Simulation summary

formula, symmetry, case, functional, remark, result
α-quartz SiO2(0001) with 9.7 geminal silanols per nm², -, "band of the symmetric Si-O stretch of OH bonded to Si (2 modes per cell) at the reacting site before the step O-H* + HfCl4 → O-HfCl3* + HCl, cell area 1.4 nm²", rev-vdW-DF2, "such values missed their lab check in r2SCAN+rVV10; less sure, as it couples to atoms that were held", harmonic band position averaged over modes with intensities as weights 855 cm^-1
zinc-blende CdTe, F-43m, "F on Te's site, charge -1, C2v symmetry, local vibrational mode: the 2nd highest of 2", DFT (r2SCAN), may lie within the host's longitudinal optical band, "harmonic vibrational frequency 165 cm^-1; ω_harm (64-site cell, 1 k-point) 166 cm^-1"
zinc-blende gallium(III) arsenide, -, "As_{Ga}-H_{i} associate, charge +1, C3v symmetry, local vibrational mode: the 2nd highest of 2, a bend or wag of H across its bond to As, 2-fold degenerate", RPBE at r2SCAN's lattice, -, "ω_harm (64-site cell, 1 k-point) 688 cm^-1"
pristine Mo(110) slab, -, "band of the C-H stretch of CH2 bonded to two Mo and O (the higher in wavenumber of 2 such; one mode per cell) at the reacting site after the step OMe* → H2C=O* + H* (earlier: OMe is adsorbed alone), cell area 1.1 nm²", DFT (PBEsol), such values missed their lab check in r2SCAN+rVV10; the product may have lower forms, harmonic frequency 2942 cm^-1
α-aluminum oxide, -, "Si_{Al}-O_{i} associate, charge -3, C1 symmetry, local vibrational mode: the only one found about its light atoms, mostly of atoms other than the defect's Si and O", RPBE at r2SCAN's lattice, "its lab check passed, but had no case like this; may depend on the cell's size and k-points", harmonic vibrational frequency 938 cm^-1
otherwise hydrogen-terminated Ge(110) surface, -, "band of the Ge-H stretch of GeH bonded to three Ge (2 modes per cell) beside the reacting site before the step Si2H6(g) → Si2H5* + H* (at two bonded surface atoms (bare Ge and bare Ge)), cell area 1.4 nm²", rev-vdW-DF2, -, harmonic band position averaged over modes with intensities as weights 1937 cm^-1
wurtzite zinc(II) oxide, P63mc, "Mg_{Zn}-Si_{Zn} associate, charge +2, Cs symmetry, local vibrational mode: the 8th highest of 9 found about its light atoms, in a phonon gap", DFT (r2SCAN), "its lab check passed, but had no case like this; further local modes may be missing", harmonic vibrational frequency 309 cm^-1; ω_harm (²⁶Mg substituted for ²⁴Mg at the defect Mg) 305 cm^-1
zinc-blende Si0.5Ge0.5, -, "Ga_{Si}-O_{i} associate, an ordered alloy, charge -1, Cs symmetry, local vibrational mode: the 2nd highest of 3", DFT (r2SCAN), -, "harmonic vibrational frequency 509 cm^-1; ω_harm (64-site cell, 1 k-point) 503 cm^-1; harmonic frequency ω with the defect oxygen atom labeled as ¹⁸O instead of ¹⁶O 498 cm^-1; harmonic wavenumber for ²⁸Si → ³⁰Si substitution at a site 1.61 Å from the O atom of the defect 503 cm^-1"
pristine Rh(111) slab, -, "band of the in-plane vibration of H bonded to three Rh (the lower in wavenumber of 2 such; one mode per cell) at the reacting site after the step SiH2Cl* → SiH2* + Cl* (earlier: SiH2Cl2 dissociates at its bond to Cl), cell area 1.0 nm²", rev-vdW-DF2, such values missed their lab check in r2SCAN+rVV10; the product may have lower forms, harmonic frequency 536 cm^-1
pristine Ru(0001) slab, -, "band of the symmetric Ru-O stretch of O bonded to two Ru (one mode per cell) at the reacting site after the step RuO4 → RuO3* + O*, cell area 1.0 nm²", r2SCAN+rVV10, such values missed their lab check in r2SCAN+rVV10; the product may have lower forms, harmonic frequency 620 cm^-1
Si(111) with a full monolayer of OH groups in on-top sites, -, "band of the O-H stretch of weakly hydrogen-bonded OH bonded to Si (mixed with the O-H stretch of OH bonded to Si; one mode per cell) at the reacting site after the step O-H* + SiMe3(NMe2) → O-SiMe3* + HNMe2, cell area 1.2 nm²", r2SCAN+rVV10, an idealized termination; the product may have lower forms, harmonic frequency 3762 cm^-1; harmonic frequency of the deuterated isotopologue (D replacing H) 2739 cm^-1
(0001) surface of β-Si3N4 bearing 6.0 NH2 and 6.0 NH per square nanometer, -, "band of the N-H stretch of hydrogen-bonded NH2 bonded to Hf and Si (one mode per cell) at the reacting site after the step N-HfCl2(NH2)* + NH3 → N-HfCl(NH2)2* + HCl (earlier: HfCl4 binds at N-H and loses Cl as HCl, then NH3 replaces the grafted group's Cl with NH2, releasing HCl), cell area 1.5 nm²", r2SCAN+rVV10, such values missed their lab check in r2SCAN+rVV10; the product may have lower forms, harmonic frequency 3172 cm^-1; harmonic frequency of the deuterated isotopologue (D replacing H) 2306 cm^-1
hydroxylated m-ZrO2(001) surface at a bridging OH coverage of 7.5 nm⁻², -, "band of the O-H stretch of OH bonded to Hf and two Zr (one mode per cell) at the reacting site after the step O-H* + HfCl4 → O-HfCl3* + HCl, cell area 1.1 nm²", rev-vdW-DF2, such values missed their lab check in r2SCAN+rVV10; the product may have lower forms, harmonic frequency 3620 cm^-1
cubic yttria, -, "N_{O}-Si_{Y} associate, charge +2, C1 symmetry, local vibrational mode: the highest of 5, shared by the defect's Si and N", DFT (r2SCAN), "its lab check passed, but had no case like this", harmonic vibrational frequency 870 cm^-1; harmonic frequency with the defect's ²⁸Si replaced by ³⁰Si 861 cm^-1; harmonic frequency ω with nitrogen-15 substituted for the defect's nitrogen-14 atom 854 cm^-1; harmonic wavenumber after ¹⁶O → ¹⁸O isotopic substitution of one oxygen atom 1.67 Å from the defect's silicon 869 cm^-1
wurtzite AlN, P63mc, "Y on Al's site next to interstitial N, charge +3, C1 symmetry, local vibrational mode: the 2nd highest of 2", HSE06 at r2SCAN's lattice, the structure may be metastable in r2SCAN, harmonic vibrational frequency 1040 cm^-1
pristine Al(111) slab, -, "band of the antisymmetric Si-C stretch of CH3 bonded to Si (mixed with the rock of CH3 bonded to Si; 2 modes per cell) at the reacting site after the step SiMe3(NMe2) → SiMe3* + NMe2*, cell area 1.1 nm²", rev-vdW-DF2, such values missed their lab check in r2SCAN+rVV10; the product may have lower forms, harmonic band position averaged over modes with intensities as weights 661 cm^-1
hexagonal lanthana, P-3m1, "Si_{La}-Si_{La} associate, charge 0, C1 but nearly Cs symmetry, local vibrational mode: the 3rd highest of 6", PBEsol at r2SCAN's lattice, "its lab check passed, but had no case like this", harmonic vibrational frequency 800 cm^-1
4H-silicon carbide, -, "Mg_{Si}-V_{C} associate, 4H polytype, charge -1, Cs symmetry, local vibrational mode: the 3rd highest of 3, mostly of atoms other than the defect's Mg, in a phonon gap", RPBE at r2SCAN's lattice, "its lab check passed, but had no case like this", harmonic vibrational frequency 675 cm^-1
amorphous InGaZnO4 with a surface OH density of 6.9 nm⁻², -, "band of the bend of OH bonded to Ga and In (one mode per cell) at the reacting site before the step O-H* + TiCl4 → O-TiCl3* + HCl, cell area 1.2 nm²", DFT (PBEsol), "such values missed their lab check in r2SCAN+rVV10; one small patch, and a learned potential made the glass", harmonic frequency 922 cm^-1